Calculated properties

Crystal & Symmetry & System & Functional & Remark & Result \\
\hline
Li2HgSBr2 & Cmc21 & (100) surface & HSE06, as a correction to r²SCAN+rVV10 & from the mean of two faces 0.3 eV apart; about 0.4 eV more on a face of like energy & HSE06 depth of the valence band maximum below the vacuum level 7.23 eV; depth of the HSE06 conduction band edge below the vacuum level at the most stable surface 2.65 eV \\
MnFeCoNi (100) & F-43m & - & r2SCAN & - & surface formation energy 2.45 J/m^2 \\
DyHfF7 & P2_1 & - & G0W0@r²SCAN & 4f levels left out & calculated direct–fundamental quasiparticle gap difference (G₀W₀, electron–hole interaction neglected) 0.04 eV \\
Ag3Al & Pmmn & - & r2SCAN & - & net spin moment 0.00 μB/atom \\
ZnAl2GeN4 & Pmn21 & - & r2SCAN & - & effective mass of electrons 0.27 m₀ \\
MgPtBi & F-43m & (111) surface & r2SCAN & - & surface formation energy 0.77 J/m^2 \\
Sr4Bi6O19 & I23 & interstitial Co & r2SCAN & may include the filling of a band, with the framework broken & Co–host binding energy for a single guest atom 1.25 eV \\
Al2SnTe & I-42d & - & r²SCAN+rVV10 & - & elongation ratio of the Wulff shape 1.09; flatness of the minimum-surface-energy crystal shape 1; fractional area of the dominant set of symmetry-equivalent faces on the Wulff polyhedron 34 %; weighted surface energy of the Wulff shape 0.704 J/m^2; formation energy of a 5 nm nanoparticle 0.025 eV atom⁻¹; particle sphericity from the Wulff construction 0.97 \\